We ran SevenNet-l3i5 (machine-learned potential) on SnSiC$_2$ [P6$_3$mc, No. 186] (uniaxial [11$\bar{2}$0] strain of -1.5%) and found that its volume is 13.1 Å³ per atom.

We ran DFT-PBE on CuAu-ordered Ga2AsSb [P-4m2] and found that its volume is 26.9 Å³ per atom.